First-principles data

HSE06-D3(BJ)//r2SCAN+rVV10 gives the reaction Cl(g) + H* → HCl(g) (abstraction by a radical) at a surface Ge atom on hydrogen-terminated Ge(110) surface (periodic surface cell, 1.36 nm²) (remark: r2SCAN+rVV10 missed its lab check on barriers; no saddle was found) an energetic span δE, max(E<sub>j</sub> − E<sub>i</sub>) with state j after state i, desorption included of 0.26 eV.